DFT results

| Compound | Space group | Case | lab value | Functional | Remark | Result |
|---|---|---|---|---|---|---|
| hcp gold | P6₃/mmc, No. 194 | (11-20) in-plane biaxial strain of +0.8% | - | PBE+D3 | - | lowest q = 0 optical phonon frequency ν_opt (minus sign if imaginary) 25.93 cm^-1 |
| YGa₄N₅ | C2/m, No. 12 | - | - | DFT (r2SCAN) | - | lowest q = 0 optical phonon frequency ν_opt (minus sign if imaginary) -135.2 cm^-1 |
| Pb₃ZrTi₂O₉ | Cmmm, No. 65 | - | - | MACE-MPA-0+D3(BJ) (machine-learned potential) | - | lowest q = 0 optical phonon frequency ν_opt (minus sign if imaginary) -177.6 cm^-1 |
| Pt2AgZn | Pmmm | +2% biaxial strain in the (100) plane, other dimensions held | - | DFT (PBEsol) | - | lowest q = 0 optical phonon frequency ν_opt (minus sign if imaginary) 67.61 cm^-1 |
| Te3MoO12 | R-3 | - | - | PET-OMAD-S (machine-learned potential) | - | lowest q = 0 optical phonon frequency ν_opt (minus sign if imaginary) 92.42 cm^-1 |
| Al₂TeSe | - | ultrathin sheet | - | DFT-LDA | - | lowest q = 0 optical phonon frequency ν_opt (minus sign if imaginary) 53.34 cm^-1 |
| Sr₂AsF | P4/mmm, No. 123 | -3% (001) biaxial strain, out-of-plane dimension fixed | - | SevenNet-l3i5 (machine-learned potential) | - | lowest q = 0 optical phonon frequency ν_opt (minus sign if imaginary) 34.96 cm^-1 |
| Pb₃Hf₂SnO₉ | P3m1, No. 156 | - | - | MACE-MPA-0 (machine-learned potential) | - | lowest q = 0 optical phonon frequency ν_opt (minus sign if imaginary) 22.22 cm^-1 |
| Ga4TeSe3 | P3m1 | -3% biaxial strain in the (0001) plane | - | PET-MAD-S 1.6+D3(BJ) (machine-learned potential) | - | lowest q = 0 optical phonon frequency ν_opt (minus sign if imaginary) 17.87 cm^-1 |
| magnesium sulfide | P3m1, No. 156 | (0001) in-plane biaxial strain of +1% | unstrained MgS (Fm-3m): refractive index 2.271 (at 589 nm, 298 K); unstrained MgS (rock salt, Fm-3m): electronic permittivity 5.1 | DFT (PBE) | - | lowest q = 0 optical phonon frequency ν_opt (minus sign if imaginary) 36.59 cm^-1; average high-frequency dielectric constant 4.040; static refractive index n(0) averaged over directions 2.010; birefringence (ne − no) 0.002 |
| GdYPt₂Sb₂ | R3m, No. 160 | - | - | PET-OMat-S (machine-learned potential) | - | lowest q = 0 optical phonon frequency ν_opt (minus sign if imaginary) 60.70 cm^-1 |
| Li6O2ClBr | P4/mmm | +3.6% uniaxial strain along [001] | - | r2SCAN+D4 | doubtful | lowest q = 0 optical phonon frequency ν_opt (minus sign if imaginary) 120.3 cm^-1 |